{"compound": "Li₂HfIn₃", "space_group": "P4/mmm", "method": "r²SCAN", "lattice parameter a [Å]": 3.274, "cell length c [Å]": 10.93, "mass density [g cm⁻³]": 7.608, "average nearest-neighbor distance ⟨d_NN⟩ [Å]": 2.912, "average distance between In and its 8 nearest neighbours [Å]": 2.948}
{"compound": "Ge₃C", "space_group": "R3̄m", "system": "+2.4% (0001) biaxial strain", "method": "r²SCAN", "lattice parameter a [Å]": 3.728, "cell length c [Å]": 35.85, "mass density [g cm⁻³]": 5.307, "average nearest-neighbor distance ⟨d_NN⟩ [Å]": 2.144, "shortest C–neighbor distance in the first coordination shell [Å]": 1.993, "longest C–X distance (X = first-shell neighbor) [Å]": 2.230}
{"compound": "Ga₅AlN₆", "space_group": "Cmmm", "system": "+2% (001) biaxial strain", "method": "r²SCAN", "lattice parameter a [Å]": 4.273, "cell length b [Å]": 12.83, "cell length c [Å]": 4.112, "mass density [g cm⁻³]": 6.771, "average nearest-neighbor distance ⟨d_NN⟩ [Å]": 2.056, "shortest Al–neighbor distance in the first coordination shell [Å]": 2.056}
{"compound": "GeSSe", "space_group": "Cmmm", "method": "r2SCAN+D3(BJ)", "lattice parameter a [Å]": 8.309, "cell length b [Å]": 10.35, "cell length c [Å]": 3.616, "mass density [g cm⁻³]": 3.925, "average nearest-neighbor distance ⟨d_NN⟩ [Å]": 2.275, "average distance between Ge and its 4 nearest neighbours [Å]": 2.298, "experiment": "GeSSe (β): density = 3.6 g/cm³ (phase obtained by shock compression)"}
{"compound": "Te₂Se", "space_group": "R3m", "system": "+1.2% (0001) biaxial strain", "method": "r2SCAN+D3(BJ)", "lattice parameter a [Å]": 4.112, "cell length c [Å]": 19.20, "mass density [g cm⁻³]": 5.922, "average nearest-neighbor distance ⟨d_NN⟩ [Å]": 2.905, "shortest Te–neighbor distance in the first coordination shell [Å]": 2.851, "longest Te–X distance (X = first-shell neighbor) [Å]": 3.011}
{"compound": "Sr3OS2", "space_group": "P-3m1", "method": "HSE", "lattice parameter a [Å]": 4.044, "cell length c [Å]": 10.03, "mass density [g cm⁻³]": 4.010, "average nearest-neighbor distance ⟨d_NN⟩ [Å]": 2.837, "average distance between Sr and its 6 nearest neighbours [Å]": 2.876}
{"compound": "GeSi3", "space_group": "I-42d", "method": "HSE", "lattice parameter a [Å]": 5.494, "cell length c [Å]": 10.99, "mass density [g cm⁻³]": 3.142, "average nearest-neighbor distance ⟨d_NN⟩ [Å]": 2.368, "shortest Ge–neighbor distance in the first coordination shell [Å]": 2.402, "longest Ge–X distance (X = first-shell neighbor) [Å]": 2.402}
{"compound": "Nb₅Ni", "space_group": "Cmmm", "system": "at 15 gigapascals", "method": "r²SCAN", "lattice parameter a [Å]": 4.455, "cell length b [Å]": 13.03, "cell length c [Å]": 3.225, "mass density [g cm⁻³]": 9.285, "average nearest-neighbor distance ⟨d_NN⟩ [Å]": 2.660, "shortest Ni–neighbor distance in the first coordination shell [Å]": 2.660}
{"compound": "ordered SnS₀.₂₅Te₀.₇₅", "space_group": "R3̄m", "method": "r²SCAN", "lattice parameter a [Å]": 4.409, "cell length c [Å]": 42.98, "mass density [g cm⁻³]": 6.125, "average nearest-neighbor distance ⟨d_NN⟩ [Å]": 3.089, "shortest S–neighbor distance in the first coordination shell [Å]": 2.958, "longest S–X distance (X = first-shell neighbor) [Å]": 2.958}
{"compound": "HfZrNbTe₆", "space_group": "P3m1", "system": "+1.6% (0001) biaxial strain", "method": "r2SCAN+rVV10", "lattice parameter a [Å]": 3.944, "cell length c [Å]": 20.11, "mass density [g cm⁻³]": 6.915, "average nearest-neighbor distance ⟨d_NN⟩ [Å]": 2.874, "shortest Zr–neighbor distance in the first coordination shell [Å]": 2.897, "longest Zr–X distance (X = first-shell neighbor) [Å]": 2.898}
{"compound": "Na5CuO2Te", "space_group": "P4/mmm", "method": "r²SCAN", "lattice parameter a [Å]": 4.687, "cell length c [Å]": 8.335, "mass density [g cm⁻³]": 3.066, "average nearest-neighbor distance ⟨d_NN⟩ [Å]": 2.261}
{"compound": "CdZnSSe", "space_group": "Pmm2", "system": "+1.2% biaxial strain in the (001) plane", "method": "r²SCAN", "lattice parameter a [Å]": 4.077, "cell length b [Å]": 4.128, "cell length c [Å]": 5.741, "mass density [g cm⁻³]": 4.963, "average nearest-neighbor distance ⟨d_NN⟩ [Å]": 2.444, "shortest Se–neighbor distance in the first coordination shell [Å]": 2.465}